Crystal & Symmetry & System & Method & Remark & Formation energy [eV] \\
\hline
Na₂AgBi₃S₆ & P-1, no. 2 & neutral antisite Ag on the Na sublattice, 24-atom cell, from the pure elements & PET-OMat-S (machine-learned potential) & - & 2.12 \\
Cr23C6-type Ni₂₃B₆ & - & neutral missing Ni atom (next to 4 Ni), 29-atom cell, B-rich & DFT-PBE & - & 0.71 \\
ordered TiTa₀.₅Nb₀.₅Si₄ & Cm, no. 8 & neutral missing Si atom (site 4 of 6), 24-atom cell, from the pure elements & PET-OMat-S (machine-learned potential) & - & 0.92 \\
α-germanium nitride & - & neutral missing Ge atom (site 2 of 2), 28-atom cell, N-rich & SevenNet-0 (machine-learned potential) & - & 8.32 \\
zirconium diphosphide (ZrP₂) & Pnma, no. 62 & neutral antisite Zr on the P sublattice (6-fold site), 24-atom cell, P-rich & DFT-PBEsol & - & 5.60 \\
ZrTiInC & P-6m2 & neutral N interstitial, 32-atom cell, from the pure elements & LAK & doubtful: it includes the strain energy of another functional's geometry & 0.18 \\
YCdInO₄ & R3m, no. 160 & neutral native O interstitial, 28-atom cell, from the pure elements & DFT-PBE & doubtful: it includes the strain energy of another functional's geometry & 1.01 \\
ordered HfSe₁.₅Te₀.₅ & P2₁/m, no. 11 & neutral missing Hf atom (next to 6 Se), 24-atom cell, from the pure elements & DFT-PBE & doubtful: it includes the strain energy of another functional's geometry & 5.88 \\
V3Co & Pm-3n & neutral V-on-Co antisite, 32-atom cell, Co-rich & DFT-PBEsol & - & 1.27 \\
Nb2CO & R-3m & neutral C vacancy, 28-atom cell, from the pure elements & DFT-PBEsol & - & 0.88 \\
GeSi₂N₄ & Imma, no. 74 & neutral H in an interstitial position, 28-atom cell, from the pure elements & DFT (LDA) & doubtful: it includes the strain energy of another functional's geometry & 2.18 \\
GeSi₈C₃ & P3m1, no. 156 & neutral missing C atom (site 2 of 3), 36-atom cell, from the pure elements & PBE+D3 & doubtful: it includes the strain energy of another functional's geometry & -3.41 \\
Zr2V2GeSi & P4mm & neutral Ge vacancy, 24-atom cell, from the pure elements & r2SCAN+rVV10 & - & 4.54 \\
W₂MoS₅Se & - & neutral missing S atom (site 3 of 5) in a sheet, 27-atom cell, from the pure elements & DFT-PBE & - & 2.81 \\
HfZr3O8 & P-4m2 & neutral Hf vacancy, 48-atom cell, from the pure elements & MACE-MPA-0+D3(BJ) (machine-learned potential) & - & 16.07 \\
NbCo₂ & Fd-3m, no. 227 & neutral antisite Nb on the Co sublattice, 24-atom cell, Co-rich & DFT-PBEsol & - & 1.43 \\
LiHg3 & P63/mmc & neutral Hg-on-Li antisite, 24-atom cell, Hg-rich & PET-OMat-S (machine-learned potential) & - & 0.40 \\
VWMo₂Si₈ & I-4m2, no. 119 & neutral missing Si atom (next to 3 Mo, 5 Si and 2 W), 24-atom cell, from the pure elements & DFT-PBE & - & 2.88 \\
PtCuAl₃ & P3m1, no. 156 & neutral antisite Cu on the Pt sublattice, 30-atom cell, from the pure elements & MACE-MPA-0 (machine-learned potential) & - & 2.14 \\
Al4As2SbP & R3m & neutral As vacancy (site 1 of 2), 32-atom cell, from the pure elements & DFT (LDA) & - & 3.69 \\
defect chalcopyrite cadmium gallium selenide & - & neutral missing Se atom, under +3% of biaxial strain in the (001) plane, 35-atom cell, from the pure elements & DFT-PBEsol & - & 2.38 \\
diamond-cubic Ge & Fd-3m & neutral Ge interstitial, 32-atom cell, from the pure elements & RPBE & doubtful: it includes the strain energy of another functional's geometry & 3.66 \\
Al₄Zr₂C₅ & R-3m, no. 166 & neutral missing C atom (next to 3 Al and 3 Zr), 44-atom cell, from the pure elements & MACE-MPA-0 (machine-learned potential) & - & 0.65 \\
Sb2Te3 & R-3m & neutral Te vacancy (6-fold site), 35-atom cell, Te-rich & DFT (LDA) & doubtful: it includes the strain energy of another functional's geometry & 1.74 \\